[r2SCAN + SOC] Cr₃Zn₂N [P4₁32]: magnetocrystalline anisotropy constant = 0.28 MJ/m³, magnetic anisotropy energy (MAE) = 0.042 meV per magnetic atom, magnetic anisotropy field HK = 1.4 T, hardness parameter κ = 1.22, theoretical maximum energy product = 46 kJ/m³
[r2SCAN + SOC] ScCrI₆ [P3̄1m]: magnetocrystalline anisotropy constant = 0.097 MJ/m³, magnetic anisotropy energy (MAE) = 0.18 meV per magnetic atom